Formula & Space group & Theory & Result \\
\hline
Ag₄GeP₁₀ & R3m & r²SCAN & N_4d(EF) of Ag in states/(eV·Ag atom) 0.031; N_4s(EF) of Ge in states/(eV·Ge atom) 0.038; N_4p(EF) of Ge in states/(eV·Ge atom) 0.053; N_3p(EF) of P in states/(eV·P atom) 0.055 \\
NbY₄N₅ & I4 & r²SCAN & N_4d(EF) of Y in states/(eV·Y atom) 0.24; N_4d(EF) of Nb in states/(eV·Nb atom) 1.09; N_2p(EF) of N in states/(eV·N atom) 0.12 \\
Ga₂Ag₄Mg₃ & C2/m & r²SCAN & N_4d(EF) of Ag in states/(eV·Ag atom) 0.033; N_4s(EF) of Ga in states/(eV·Ga atom) 0.059; N_4p(EF) of Ga in states/(eV·Ga atom) 0.35 \\
YbNiSn & Pnma & r²SCAN & N_5d(EF) of Yb in states/(eV·Yb atom) 0.44; N_4f(EF) of Yb in states/(eV·Yb atom) 1.35; N_3d(EF) of Ni in states/(eV·Ni atom) 0.52; N_5s(EF) of Sn in states/(eV·Sn atom) 0.031; N_5p(EF) of Sn in states/(eV·Sn atom) 0.53 \\
Ir₄LaSrGe₄ & P4/mmm & r²SCAN & N_4d(EF) of Sr in states/(eV·Sr atom) 0.41; N_5d(EF) of La in states/(eV·La atom) 0.86; N_4f(EF) of La in states/(eV·La atom) 0.078; N_5d(EF) of Ir in states/(eV·Ir atom) 0.30; N_4s(EF) of Ge in states/(eV·Ge atom) 0.032; N_4p(EF) of Ge in states/(eV·Ge atom) 0.19 \\
rutile MoO2 & P42/mnm & r2SCAN+U & N_4d(EF) of Mo in states/(eV·Mo atom) 0.17; N_2p(EF) of O in states/(eV·O atom) 0.053 \\
Au6InGa & P4/mmm & r²SCAN & N_5d(EF) of Au in states/(eV·Au atom) 0.10; N_5s(EF) of In in states/(eV·In atom) 0.11; N_5p(EF) of In in states/(eV·In atom) 0.42; N_4s(EF) of Ga in states/(eV·Ga atom) 0.17; N_4p(EF) of Ga in states/(eV·Ga atom) 0.45 \\
Ir₃CoCa₂Ge₄ & P4̄m2 & r²SCAN & N_3d(EF) of Ca in states/(eV·Ca atom) 0.28; N_3d(EF) of Co in states/(eV·Co atom) 0.59; N_5d(EF) of Ir in states/(eV·Ir atom) 0.44; N_4s(EF) of Ge in states/(eV·Ge atom) 0.046; N_4p(EF) of Ge in states/(eV·Ge atom) 0.31 \\
Ni5CuIn2 & Pbam & r²SCAN & N_3d(EF) of Ni in states/(eV·Ni atom) 0.81; N_3d(EF) of Cu in states/(eV·Cu atom) 0.11; N_5s(EF) of In in states/(eV·In atom) 0.11; N_5p(EF) of In in states/(eV·In atom) 0.13 \\
PdCo₅ & C2/m & r²SCAN & N_3d(EF) of Co in states/(eV·Co atom) 0.73; N_4d(EF) of Pd in states/(eV·Pd atom) 0.42 \\
Al₄Pd₂Y & Pnma & r²SCAN & N_4d(EF) of Y in states/(eV·Y atom) 0.65; N_4d(EF) of Pd in states/(eV·Pd atom) 0.14; N_3p(EF) of Al in states/(eV·Al atom) 0.29 \\
Pd₄MgSb₂ & P4/mmm & r²SCAN & N_4d(EF) of Pd in states/(eV·Pd atom) 0.31; N_5s(EF) of Sb in states/(eV·Sb atom) 0.084; N_5p(EF) of Sb in states/(eV·Sb atom) 0.60 \\